[r2SCAN] AgCuSe (C2/m, No. 12): bulk modulus = 46 GPa
[r2SCAN+rVV10] Ir2SnSi2 (I4/mmm, No. 139): density = 11.27 g/cm³, energy above competing phases = 258 meV/atom, cohesive energy = 5.98 eV/atom, states at Fermi level = 0.33 per eV per atom
[r2SCAN+rVV10] CsBH4 (F-43m, No. 216): net magnetic moment = 0.00 μB per atom
[r2SCAN+U] BaNiP2O7 (P21/c): shear modulus = 38 GPa, Young's modulus = 96 GPa
[r2SCAN+U] Ce7Ni2O16 (I4/mmm): shear modulus = 74 GPa, Young's modulus = 195 GPa
[r2SCAN+rVV10] ordered Cs0.5K0.5InSbTe (P-1, No. 2): shear modulus = 8 GPa, Young's modulus = 21 GPa
[an estimate of Ce³⁺'s light (r2SCAN+U ΔSCF and a learned potential's force constants, scaled to measurement)] Ca3NF3 (Pm-3m): estimated energy of Ce³⁺'s 5d-4f emission = 1.72 eV
[the study of doping limits (r2SCAN, against HSE06's band edges)] ordered Sn0.75Ge0.25O2 (Immm, No. 71): n-type doping limit below the conduction-band bottom = -2.13 eV
[r2SCAN] Sr4ScIrSb2O12 (R-3, No. 148): formation energy = -2.51 eV per atom
[r2SCAN] Sr3ZrTi2N6 (Pmmn, No. 59): bulk modulus = 125 GPa
[r2SCAN] Zn2PbSi6As8 (P4332, No. 212): formation energy = -0.17 eV per atom
[r2SCAN] LiAlTa2Nb2O12(100) slab (Cmm2, No. 35): adsorption energy of whole H2 in r2SCAN = -0.21 eV
[HSE06] BaMg2N2 (P-3m1, No. 164): calculated least direct gap = 2.28 eV, calculated band gap with spin-orbit coupling = 1.92 eV
[r2SCANh] BeSe (Pmna, No. 53): calculated band gap = 1.79 eV [measured: BeSe (adamantine, F-43m): band gap = 4.3 eV (300 K)]
[r2SCAN] La16TbIr15O48 (P-1), (100) surface (remark: may be polar): surface energy = 1.55 J/m²
[HSE06] BC2N (Cm, No. 8): calculated least direct gap = 1.97 eV
[r2SCAN] ordered IrGe0.5Si0.5(10-1) slab (P21/c, No. 14): work function = 4.79 eV
[HSE06] Al2Ge5O13 (P-1, No. 2): calculated least direct gap = 4.83 eV
[r2SCAN] Sc2ZrGe3(001) slab (Cmcm, No. 63): surface energy = 1.21 J/m²
[r2SCAN] NiIr (I41/amd, No. 141) (remark: the magnetic order is undecided): net magnetic moment = 0.00 μB per atom
[HSE06] tetragonal scheelite BiVO4: density = 7.09 g/cm³ [measured: BiVO4 (pucherite, Pbcn): density = 6.57 g/cm³]
[RPBE against the same mixture relaxed again] TlZr2S4 (P21/m), compare: mixture: energy in RPBE above the mixture of its competing phases = -19 meV per atom
[HSE06, as a correction to r2SCAN] ThHf2O6 (Pnma), (201) surface, against: GaN (remark: about 0.7 eV more on a face of like energy): ionisation energy by HSE06 = 7.10 eV, electron affinity by HSE06 = 0.62 eV
[r2SCAN+U] cubic perovskite AgNiF3: density = 6.03 g/cm³, energy above competing phases = 27 meV/atom